Calculated properties

H-covered Si(001)-2×1, reaction Ga(CH3)3(g) + H* → Ga(CH3)2* + CH4(g) (exchange with a surface group; the two bonds swap partners) at a surface Si atom, 2.36 nm² cell by transition-state theory on HSE06-D3(BJ)//r2SCAN+rVV10 with a ωB97M-V cluster correction (remark: not checked against measurements) → common logarithm of the rate coefficient in s⁻¹ for reaction from the adsorbed state at T = 800 °C 5.6, common logarithm of the rate coefficient in s⁻¹ for reaction from the adsorbed state at T = 1000 °C 6.6
amorphous SiO2 with 4.1 OH per nm², reaction O-SiCl3* + H2O → O-SiCl2(OH)* + HCl (co-reactant's ligand exchange; following O-H* + SiCl4 → O-SiCl3* + HCl; the grafted Si is bonded to one O of the surface), 1.45 nm² cell by transition-state theory on ωB97M-V//r2SCAN+rVV10 (remark: r2SCAN+rVV10 missed its lab check on barriers; a higher saddle may lie on the way; one patch of a glass that a learned potential made) → log10 of the rate coefficient in s⁻¹ for crossing the barrier out of the adsorbed state at 300 °C 3.5, log10 of the rate coefficient in s⁻¹ for crossing the barrier out of the adsorbed state at 400 °C 4.5
clean Si(001)-2x1 with its in-plane lattice constant changed by +3.0%, reaction Ge (second layer) + Si (top layer) → Ge (top layer) + Si (second layer) (direct exchange between the top two layers; the two bonded atoms swap places directly, with no adatom or vacancy to help), 2.51 nm² cell by transition-state theory on HSE06-D3(BJ)//r2SCAN+rVV10 (remark: not checked against measurements; a bare dimer is flat rather than buckled in some state; a higher saddle may lie on the way; a structure isn't fully relaxed; its electronic state is in doubt; on this stretched face a flat dimer may be lower; other bonds change too) → log10 of the rate coefficient for crossing the barrier, in s⁻¹, at 400 °C -0.2, log10 of the rate coefficient for crossing the barrier, in s⁻¹, at 600 °C 2.9, log10 of the rate coefficient for crossing the barrier, in s⁻¹, at 800 °C 4.9, log10 of the rate coefficient for crossing the barrier, in s⁻¹, at 1000 °C 6.2